First-principles data

LAK on r2SCAN geometries gives a Ga atom (bonded to 4 O; 2.21 Å from the defect) at an O vacancy holding one H (charge -1; as H on metal; the missing O was bonded to 3 In and 1 Ga; nearest metals Ga at 1.5 Å, Zn at 1.9 Å, Ga at 2.2 Å, Zn at 3.2 Å and Ga at 3.3 Å) in amorphous InGaZnO4 (remark: such values missed their lab check; a learned potential made the glass; metals trap two of the electrons, and in HSE06 such forms are almost never as stable as charge +1) a ⁷¹Ga NMR quadrupolar coupling parameter C_Q of 24.5 MHz.